Simulation summary

[rev-vdW-DF2//r²SCAN+rVV10] amorphous SiO2 with a surface OH concentration of 4.1 per nm², reaction O-H* + O-ZrCl3* → (O)2ZrCl2* + HCl (later ligand exchange; following O-H* + ZrCl4 → O-ZrCl3* + HCl; the grafted Zr is bonded to one O and one OH of the surface), 1.45 nm² surface cell (remark: not checked against measurements; one patch of a glass that a learned potential made): reaction energy to the separated products = 0.70 eV, energy of reaction to the adsorbed products (desorption not included) = 0.44 eV, desorption energy E_des (gaseous product) = 0.26 eV